At the RPBE ΔSCF on r2SCAN+rVV10 geometries level, a surface Ru atom (bonded to H and 9 Ru, and to S of the adsorbate; 0.1 Å above the adsorbate-free surface's top heavy atom) beside reacted HexSH (split into C6H13S (on Ru) and H (on Ru)) on clean (0001) surface of ruthenium (surface coverage 0.99 nm⁻²) (remark: its lab check passed, but had no case like this; other products may be lower) shows a BE(Ru 3d5/2) relative to the Fermi edge with single-line experimental calibration of 279.78 eV and a binding energy offset of the ruthenium 3d5/2 photoemission peak from the substrate's own peak of -0.21 eV.